Calculations on Ba<sub>3</sub>HfSnPbO<sub>9</sub> in No. 156 (cell parameters taken from Ba<sub>3</sub>HfTiSnO<sub>9</sub>) with DFT-r2SCAN yield an ε<sub>s</sub> of 20.6. Calculations on Si4Se5SO2 in C2 with DFT-PBEsol yield an ε<sub>s</sub> of 7.9. Calculations on ScYTl<sub>2</sub>Te<sub>3</sub>S in No. 6 with DFT-r2SCAN (remark: doubtful) yield an ε<sub>s</sub> of 24.0. Calculations on Y2VAsO8 in I-4m2 with DFT (LDA) yield an ε<sub>s</sub> of 10.1.